| formula | space group | system | functional | result |
|---|---|---|---|---|
| tantalum tungsten nitride TaWN₂ | Pmm2 | Sb_W, 12.5% Sb | PBEsol | near-Fermi-level density of states (DOS, window half-width ≈ 0.4 eV) 0.337 states/eV per atom |
| barium phosphide Ba₃P₄ | Fdd2 | (010) slab, 18.3 Å film | HSE06@PBE | calculated E_g (direct) 1.024 eV |